Simulation summary

Tl<sub>2</sub>CuHgCl<sub>5</sub> in Cmc2<sub>1</sub>, #36; r2SCAN+rVV10; mean Bader basin volume (Tl): 29.0 Å³; mean Bader basin volume (Cu): 14.7 Å³; mean Bader basin volume (Hg): 20.1 Å³; mean Bader basin volume (Cl): 27.8 Å³
TiV<sub>5</sub> in C2/m, #12; r2SCAN; mean Bader basin volume (Ti): 11.6 Å³; mean Bader basin volume (V): 15.0 Å³
SrYAgS3 in C2/m; r2SCAN; mean Bader basin volume (Ag): 20.6 Å³; mean Bader basin volume (Sr): 18.9 Å³; mean Bader basin volume (Y): 14.4 Å³; mean Bader basin volume (S): 28.7 Å³
YGa2Al2 in I4/mmm; r2SCAN; mean Bader basin volume (Y): 17.1 Å³; mean Bader basin volume (Ga): 27.3 Å³; mean Bader basin volume (Al): 11.3 Å³
NaCr<sub>2</sub>RhO<sub>8</sub> in C2/m, #12; r2SCAN; mean Bader basin volume (Na): 8.6 Å³; mean Bader basin volume (Cr): 7.4 Å³; mean Bader basin volume (Rh): 11.1 Å³; mean Bader basin volume (O): 15.4 Å³
Ta<sub>5</sub>Zn in Cmmm, #65; r2SCAN; mean Bader basin volume (Ta): 17.7 Å³; mean Bader basin volume (Zn): 15.6 Å³
AgMnSe<sub>2</sub> in P-3m1, #164; r2SCAN; mean Bader basin volume (Ag): 18.6 Å³; mean Bader basin volume (Mn): 11.4 Å³; mean Bader basin volume (Se): 25.6 Å³
Sc6PdC4 in Cmcm; r2SCAN; mean Bader basin volume (Sc): 10.4 Å³; mean Bader basin volume (Pd): 28.7 Å³; mean Bader basin volume (C): 18.5 Å³
SrRuO<sub>3</sub> in Pnma, #62; r2SCAN; mean Bader basin volume (Sr): 15.2 Å³; mean Bader basin volume (Ru): 10.4 Å³; mean Bader basin volume (O): 11.7 Å³
Zr<sub>2</sub>Zn<sub>2</sub>C in R-3m, #166; r2SCAN; mean Bader basin volume (Zr): 14.8 Å³; mean Bader basin volume (Zn): 19.6 Å³; mean Bader basin volume (C): 14.0 Å³
BiMn2Cl8 in P-1; r2SCAN+U+rVV10; mean Bader basin volume (Bi): 20.0 Å³; mean Bader basin volume (Mn): 10.8 Å³; mean Bader basin volume (Cl): 29.8 Å³
BaPtIn<sub>4</sub> in Cmcm, #63; r2SCAN; mean Bader basin volume (Ba): 26.6 Å³; mean Bader basin volume (Pt): 26.3 Å³; mean Bader basin volume (In): 25.7 Å³
Zr<sub>4</sub>Mn<sub>2</sub>In<sub>5</sub> in P2/m, #10; r2SCAN; mean Bader basin volume (Zr): 16.9 Å³; mean Bader basin volume (Mn): 17.9 Å³; mean Bader basin volume (In): 25.9 Å³
Ti<sub>3</sub>CuC in Cmcm, #63; r2SCAN; mean Bader basin volume (Ti): 11.0 Å³; mean Bader basin volume (Cu): 21.0 Å³; mean Bader basin volume (C): 13.6 Å³
Ba2AgBiO6 in C2/m; r2SCAN; mean Bader basin volume (Ag): 14.1 Å³; mean Bader basin volume (Ba): 23.2 Å³; mean Bader basin volume (Bi): 12.7 Å³; mean Bader basin volume (O): 13.9 Å³
Ba<sub>6</sub>RhP in R-3, #148; r2SCAN; mean Bader basin volume (Ba): 48.9 Å³; mean Bader basin volume (Rh): 58.4 Å³; mean Bader basin volume (P): 46.5 Å³
Ag<sub>2</sub>RhF<sub>8</sub> in C2/m, #12; r2SCAN; mean Bader basin volume (Ag): 15.8 Å³; mean Bader basin volume (Rh): 10.2 Å³; mean Bader basin volume (F): 13.7 Å³
Y<sub>4</sub>Co<sub>4</sub>Al in C2/m, #12; r2SCAN; mean Bader basin volume (Y): 17.1 Å³; mean Bader basin volume (Co): 23.3 Å³; mean Bader basin volume (Al): 16.3 Å³
RbBaAs<sub>3</sub> in C2/m, #12; r2SCAN+rVV10; mean Bader basin volume (Rb): 30.4 Å³; mean Bader basin volume (Ba): 28.8 Å³; mean Bader basin volume (As): 35.4 Å³
AmBr<sub>2</sub>F in Cm, #8; r2SCAN+rVV10; mean Bader basin volume (Am): 18.5 Å³; mean Bader basin volume (Br): 35.5 Å³; mean Bader basin volume (F): 11.1 Å³
TlBe<sub>2</sub>(BO<sub>3</sub>)F<sub>2</sub> in R32, #155; r2SCAN; mean Bader basin volume (Tl): 30.1 Å³; mean Bader basin volume (Be): 1.3 Å³; mean Bader basin volume (B): 1.7 Å³; mean Bader basin volume (O): 14.9 Å³; mean Bader basin volume (F): 16.0 Å³
La<sub>3</sub>NiSn<sub>3</sub>Ge<sub>2</sub> in P-62m, #189; r2SCAN; mean Bader basin volume (La): 23.4 Å³; mean Bader basin volume (Ni): 16.6 Å³; mean Bader basin volume (Sn): 27.1 Å³; mean Bader basin volume (Ge): 27.5 Å³
Ta<sub>2</sub>MoRh in P4/mmm, #123; r2SCAN; mean Bader basin volume (Ta): 14.6 Å³; mean Bader basin volume (Mo): 17.1 Å³; mean Bader basin volume (Rh): 18.9 Å³
MgHf<sub>6</sub>Rh<sub>5</sub> in Immm, #71; r2SCAN; mean Bader basin volume (Mg): 5.5 Å³; mean Bader basin volume (Hf): 14.6 Å³; mean Bader basin volume (Rh): 24.0 Å³
pyrite-type GeN<sub>2</sub>; r2SCAN; mean Bader basin volume (Ge): 7.1 Å³; mean Bader basin volume (N): 9.2 Å³
LaIr<sub>2</sub>Sn<sub>2</sub> in I4/mmm, #139; r2SCAN; mean Bader basin volume (La): 22.0 Å³; mean Bader basin volume (Ir): 25.0 Å³; mean Bader basin volume (Sn): 19.3 Å³
SrPbCdCl<sub>6</sub> in P4<sub>2</sub>nm, #102; r2SCAN+rVV10; mean Bader basin volume (Sr): 19.0 Å³; mean Bader basin volume (Pb): 24.5 Å³; mean Bader basin volume (Cd): 16.0 Å³; mean Bader basin volume (Cl): 34.8 Å³
Ba4SrAu2O8 in I4/mmm; r2SCAN; mean Bader basin volume (Ba): 22.4 Å³; mean Bader basin volume (Sr): 17.3 Å³; mean Bader basin volume (Au): 17.8 Å³; mean Bader basin volume (O): 14.1 Å³
Tl<sub>5</sub>PS<sub>4</sub>Cl<sub>2</sub> in Amm2, #38; r2SCAN+rVV10; mean Bader basin volume (Tl): 31.2 Å³; mean Bader basin volume (P): 10.4 Å³; mean Bader basin volume (S): 28.4 Å³; mean Bader basin volume (Cl): 29.6 Å³
NH<sub>4</sub>HPO<sub>3</sub>F in P-1, #2; r2SCAN+rVV10; mean Bader basin volume (N): 14.9 Å³; mean Bader basin volume (H): 2.2 Å³; mean Bader basin volume (P): 2.9 Å³; mean Bader basin volume (O): 17.0 Å³; mean Bader basin volume (F): 15.1 Å³
NbPt6Cu5 in Cmmm; r2SCAN; mean Bader basin volume (Nb): 11.3 Å³; mean Bader basin volume (Pt): 17.3 Å³; mean Bader basin volume (Cu): 10.4 Å³
Tl3(SeO4)2 in R-3m; r2SCAN+rVV10; mean Bader basin volume (Tl): 23.8 Å³; mean Bader basin volume (Se): 8.2 Å³; mean Bader basin volume (O): 14.7 Å³